slab of Pca2_1 Hf0.5Zr0.5O2(111) in contact on both sides with the (111) surface of short-circuited rhodium electrodes, 6 cation planes thick, ordered alloy, fcc Rh strained to fit the film, abrupt single-domain model, polarization counted from cubic fluorite, with 1/2 N added for each outermost cation at its top interface, polarized away from the top interface, at the interface that the polarization points away from / r2SCAN+rVV10 (remark: not checked against measurements) / areal density of contacts from the film's N to the electrode's Rh: 13.3 per nm² / shortest length of contacts from the film's N to the electrode's Rh: 1.87 Å / mean length of contacts from the film's N to the electrode's Rh: 1.91 Å / areal density of contacts from the film's O to the electrode's Rh: 4.4 per nm² / shortest length of contacts from the film's O to the electrode's Rh: 2.03 Å / mean length of contacts from the film's O to the electrode's Rh: 2.07 Å